At the DFT (PBE) level, a neutral vacant zinc site in zinc(II) sulfide (ZnS) (space group I-4m2) (under -1.2% of biaxial strain in the (001) plane, 32-atom cell) (remark: doubtful: the moment doesn't fit the electron count, so bands are partly filled on this k-mesh) shows a cell spin magnetic moment of 0.889 Bohr magnetons and a largest on-site spin moment of 0.093 Bohr magnetons.
At the HSE06 hybrid DFT level, a neutral vacant arsenic site (site 2 of 2) in Al4PAs3 (space group Amm2) (32-atom cell) (remark: doubtful) shows a cell spin magnetic moment of 0.000 Bohr magnetons and a largest on-site spin moment of 0.000 Bohr magnetons.
At the DFT (PBEsol) level, Tl substituting for Hg in Cd2HgTe3 (space group P3m1) (1 in 4) (remark: doubtful: the moment doesn't fit the electron count, so bands are partly filled on this k-mesh) shows a cell spin magnetic moment of 0.559 Bohr magnetons and a largest on-site spin moment of 0.087 Bohr magnetons.
According to PBE+D3(BJ), Pb substituting for In in beta-InSe (space group P63/mmc) (6.25% Pb) (remark: doubtful: the moment doesn't fit the electron count, so bands are partly filled on this k-mesh) has a cell spin magnetic moment of 0.751 Bohr magnetons and a largest on-site spin moment of 0.073 Bohr magnetons.
At the DFT (PBEsol) level, Sb substituting for Si (site 2 of 2) in alpha-Si3N4 (space group P31c) (1 in 12) shows a cell spin magnetic moment of 0.998 Bohr magnetons and a largest on-site spin moment of 0.221 Bohr magnetons.
According to HSE06 hybrid DFT, a neutral vacant iodine site in HfAsI (space group P3m1) (under -1% of biaxial strain in the (0001) plane (on the ordered crystal's own axes), 27-atom cell) (remark: doubtful) has a cell spin magnetic moment of 1 Bohr magnetons.
According to PBE+D3(BJ), a neutral vacant indium site in InAl3As4 (space group Amm2) (32-atom cell) (remark: doubtful) has a cell spin magnetic moment of 0.173 Bohr magnetons and a largest on-site spin moment of 0.027 Bohr magnetons.
According to DFT-LDA, substitutional chlorine on the sulfur site (site 1 of 3) in Cd5S3Se2 (space group R3m) (16.7% Cl) (remark: doubtful) has a cell spin magnetic moment of 0.098 Bohr magnetons and a largest on-site spin moment of 0.042 Bohr magnetons.